First-principles data

Task: estimate the DFT-HSE06 result for monoclinic Pt₃NiCo₂Si₆ (Pm) (remark: doubtful: it includes the strain energy of another functional's geometry).
Answer: energy of mixing ΔE_mix (reference states: CoNi₂Si₃ and CoPt₂Si₃, both in space group P21/m) 10.25 meV atom⁻¹

Task: estimate the rSCAN result for monoclinic PtNiCoSi₃ (Pm) (remark: doubtful: it includes the strain energy of another functional's geometry).
Answer: energy of mixing ΔE_mix (reference states: CoNi₂Si₃ and CoPt₂Si₃, both in space group P21/m) 10.90 meV atom⁻¹